DFT results

| crystal | symmetry | case | method | result | measured |
|---|---|---|---|---|---|
| ThNd3N4 | Cmmm | - | r2SCAN meta-GGA | volume 17 Å^3/atom | - |
| SnNb | P63/mmc | (10-10) face | r2SCAN meta-GGA | electron work function 4.3 eV | - |
| AgNa2Sb | Cmcm | - | r2SCAN meta-GGA | D_calc 4.37 g/cm^3; ΔE vs. competing phases -35 meV atom⁻¹; cohesive energy per atom 2.34 eV/atom | - |
| Sc3SeS2 | P63/mmc | - | GGA-PBEsol | D_calc 4.31 g/cm^3; ΔE vs. competing phases 31 meV atom⁻¹; DOS(EF) 0.64 per eV per atom | - |
| MoFeCa3O7 | Cm | - | r2SCAN+U | site magnetic moment (max.) 3.85 μ_B; saturation magnetisation μ_0M_s 0.00 T; ferromagnetic stabilization energy relative to the lowest competing magnetic order -183 meV per magnetic atom | - |
| lead orthoarsenate | P21/c | - | Boltzmann equation in r2SCAN+rVV10 | average frequency-normalised phonon linewidth at 300 K (Boltzmann transport, r2SCAN) 16.80 % | - |
| ZnAl2S4 | P-3m1 | - | HSE06+D3 | theoretical electronic band gap 1.4 eV | ZnAl2S4 (layered hexagonal): band gap 4.36 eV |
| CZSiS | Pmn21 | - | r2SCAN meta-GGA | TD-DFT optical penetration depth δp at λ = 30.4 nm 54.6 nm; TD-DFT optical penetration depth δp at λ = 58.4 nm 15.2 nm; R(30.4 nm) from TDDFT 0.26 %; R(58.4 nm) from TDDFT 9.9 % | - |
| Ba3As4 | Fdd2 | - | HSE06 hybrid DFT | theoretical electronic band gap 1.0 eV | - |
| Ag6Si2O7 | P2/c | - | HSE06 hybrid DFT | theoretical min. direct gap 1.85 eV; D_calc 6.46 g/cm^3; ΔE vs. competing phases 34 meV atom⁻¹ | density 6.58 g/cm³ (monoclinic, single crystal) |
| Sr4CdO5 | I4/m | - | Boltzmann equation in r2SCAN | mean phonon Γ/ω (r2SCAN, 300 K) 33.6 % | - |
| 2H-carborundum | P63mc | - | r2SCAN meta-GGA | D_calc 3.22 g/cm^3; ΔE vs. competing phases -295 meV atom⁻¹; cohesive energy per atom 6.44 eV/atom | density 3.18 g/cm³ (α (2H), single crystal, whiskers); SiC (zinc blende, F-43m): cohesive energy 1185 kJ/mol |